Calculated properties

[DFT-r2SCAN] monoclinic CuGaSTe in Cc, #9: enthalpy of formation = -0.5 eV per atom